{"compound": "Au5Zn2", "space_group": "C2/c", "system": "(001) surface, 11.0 Å film", "method": "hybrid DFT (HSE06)", "E_vac − EF [eV]": 4.68}
{"compound": "CsTlTe", "space_group": "No. 156", "system": "(11-20) facet, t_film = 7.5 Å", "method": "DFT (r2SCAN)", "calculated lowest direct bandgap [eV]": 1.442}
{"compound": "BaLaPt8B2", "space_group": "No. 191", "system": "neutral C at an interstitial site, 36-atom supercell, referenced to the pure elements", "method": "DFT (PBEsol)", "E_f [eV]": 3.13}
{"compound": "ordered In0.5Ga0.5Se0.75Te0.25", "system": "two-dimensional structure", "method": "vdW-DF2", "remark": "doubtful", "ionization energy [eV]": 6.20}
{"compound": "titanium(IV) oxide-II", "system": "Ce substitutional on Ti, substitution level 1/8", "method": "SevenNet-l3i5 (machine-learned potential)", "substitution energy E_sub [eV]": -0.31}
{"compound": "Y3TiO6", "space_group": "R3", "method": "MACE-MPA-0 (machine-learned potential)", "arithmetic mean of the Voigt and Reuss shear moduli [GPa]": 55.49, "Young's modulus (Voigt–Reuss–Hill average) [GPa]": 146.9, "max. Γ phonon freq. (computed cell) [1/cm]": 505.7, "ΔE_mix vs. R-3c Ti2O3 and R-3c Y2O3 [meV per atom]": 51.25, "VRH Poisson's ratio": 0.324, "longitudinal wave velocity of the polycrystalline aggregate [km/s]": 6.530}
{"compound": "Hg6SeSTe4", "space_group": "No. 8", "method": "PET-MAD-S 1.6 (machine-learned potential)", "arithmetic mean of the Voigt and Reuss shear moduli [GPa]": 12.55, "Young's modulus (Voigt–Reuss–Hill average) [GPa]": 34.21, "max. Γ phonon freq. (computed cell) [1/cm]": 228.7, "ΔE_mix vs. Cm Hg3SeTe2 and Cm Hg3STe2 [meV per atom]": 0.542, "VRH Poisson's ratio": 0.363, "longitudinal wave velocity of the polycrystalline aggregate [km/s]": 2.757}
{"compound": "ZrSSe", "space_group": "No. 10", "system": "two-dimensional structure, 4 layers thick", "method": "vdW-DF", "harmonic mean of the directional hole effective masses [mₑ]": 0.202}
{"compound": "Lu2MoO6", "space_group": "No. 121", "system": "(101) facet, t_film = 11.6 Å", "method": "WC", "calculated band gap Eg [eV]": 3.29}
{"compound": "VPd2Au2", "space_group": "I4/mmm", "system": "(110) surface, 3.9 Å film", "method": "DFT (PBEsol)", "surface energy γ [J/m^2]": 1.77}
{"compound": "InGa2As3", "space_group": "No. 5", "method": "r²SCAN+D3(BJ)-ATM", "volume per atom [Å^3/atom]": 24.3}
{"compound": "Heusler ScNi2Ga", "system": "(110) facet, t_film = 4.2 Å", "method": "hybrid DFT (HSE06)", "remark": "doubtful: it includes the strain energy of another functional's geometry", "surface energy γ [J/m^2]": 1.33}